First-principles data

According to DFT-r2SCAN, wollastonite-type calcium metagermanate has a phonon cut-off frequency ν_max of 957 cm^-1, a highest longitudinal-optic mode frequency at the Brillouin zone centre of 956 cm^-1, an arithmetic mean of the phonon frequencies of 372 cm^-1, a first-moment Debye temperature of 714 K, a largest gap in the phonon spectrum of 181 cm^-1 and a vibrational zero-point energy of 69.2 meV per atom.

According to HSE06 + spin-orbit coupling, conduction-band electrons in Ba₃BN₃ [P4/mmm] has a Seebeck coefficient S at T = 300 K and doping concentration 1e+18 cm⁻³ of -411 μV/K, a Seebeck coefficient S at T = 300 K and doping concentration 1e+19 cm⁻³ of -220 μV/K, a Seebeck coefficient S at T = 300 K and doping concentration 1e+20 cm⁻³ of -73 μV/K and a Seebeck coefficient S at T = 300 K and doping concentration 1e+21 cm⁻³ of -41 μV/K.

At the HSE06 + spin-orbit coupling level, conduction-band electrons in scandium indium tin fluoride ScInSnF₆ [P3m1] shows a maximum power factor per unit relaxation time (PF/τ) for Seebeck magnitudes ≥ 100 μV/K at 300 K of 4.0 ×10¹⁰ W/(m K² s).

At the DFT-r2SCAN level, CaP₆N₁₂H₄ [Cmce] shows an average on-site force constant of Ca of 98 N/m, an average on-site force constant of P of 812 N/m, an average on-site force constant of N of 515 N/m and an average on-site force constant of H of 251 N/m.